CdS₀.₈₈₆Se₀.₁₁₄ (F4̄3m, no. 216), configurationally random alloy by HSE06 -> theoretical fundamental gap including spin–orbit effects 2.02 eV, theoretical bowing parameter b of the energy gap 0.24 eV, band gap bowing with SOC 0.32 eV
KHg₂F₆ (C2/m, no. 12) by r²SCAN+rVV10 -> theoretical fundamental gap including spin–orbit effects 0.00 eV